Formula, System, Theory, Remark, Result
H-covered Si(110), "reaction GaCH3(g) + H* → GaH(CH3)* (insertion in a surface bond) at a surface Si atom, 1.25 nm² cell", HSE06-D3(BJ)//r²SCAN+rVV10, not checked against measurements, intrinsic activation energy (adsorbed state to transition state) 0.62 eV; transition-state energy relative to the separated reactants 0.14 eV; reverse barrier 1.51 eV; overall activation energy (maximum energy increase from any state to any later state) 0.62 eV
H-covered 2×2 GaP(001) surface, "reaction PH3(g) + H* → PH2* + H2(g) (exchange with a surface group; the molecule's H atom bonds to the surface group's H atom, and the rest of the molecule stays on the surface) at a surface P atom, one H adsorbed on each dimer, 1.18 nm² slab cell", ωB97M-V//r²SCAN+rVV10, not checked against measurements, ΔE‡ (from the adsorbed state) 2.58 eV; transition-state energy relative to the separated reactants 2.20 eV; reverse activation energy from the adsorbed products 1.75 eV; overall kinetic barrier for reaction and desorption (largest cumulative climb between any state and a later one) 2.58 eV
amorphous Al2O3 with 7.2 OH per nm², "reaction O-[C4H12NSi]* + Mo(NtBu)2(NMe2)2 → O-Mo(NtBu)2(NMe2)* + [C4H12NSi]NMe2 (Mo(NtBu)2(NMe2)2 = bis(tert-butylimido)bis(dimethylamido)molybdenum) at a full inhibitor layer of bis(dimethylamino)dimethylsilane (bound by SiMe2(NMe2)2 + H* → SiC4H12N* + C2H7N; 1.8 per nm²), less one molecule per cell,, 1.11 nm² cell", rev-vdW-DF2//r²SCAN+rVV10, not checked against measurements; an unconfirmed saddle; crowded by its periodic images; one patch of a glass that a learned potential made; other bonds change too; the slab has a lower form, barrier height measured from the adsorbed state 1.76 eV
amorphous SiO2 with a surface OH concentration of 4.1 × 10¹⁴ cm⁻², "etch step (*O)Si(OH)3 + HCOOH(g) → *OH + Si(OCHO)(OH)3(g) (HCOOH breaking the last Si-O back bond; once the site has reacted with 2 H2O), scission of the 1.63 Å bond at the Si with starting Si-O bonds of 1.61, 1.61, 1.63 and 1.65 Å, in-plane cell area 1.45 nm²", rev-vdW-DF2//r²SCAN+rVV10, "r2SCAN+rVV10 missed its lab check on barriers; a higher saddle may lie on the way; one patch of a glass that a learned potential made; one site of one small amorphous model; the surface is metastable, as it has a lower form", "barrier height ΔE‡ above the adsorbed pre-reaction complex 1.73 eV; transition-state energy relative to the separated reactants 0.84 eV; reverse activation energy relative to the adsorbed products 1.24 eV; overall barrier height (greatest energy of any state above any preceding one, desorption steps included) 1.73 eV"